Mo3 Nb5 [Cmmm] by hybrid DFT (HSE06) -> electronic density of states near the Fermi level (within about 0.2 eV) 0.723 states/eV per atom
La3ScSe4O4 [C2] by DFT (r2SCAN) -> mean atomic volume 20 Å3/atom